Calculated properties

When diffusion of the Ni vacancy along the Σ5 (310)[001] symmetric tilt grain boundary in CsCl-type NiAl is calculated with DFT (PBEsol) (remark: not checked against measurements), the segregation energy from the same defect in bulk NiAl (negative if bound) is -0.07 eV.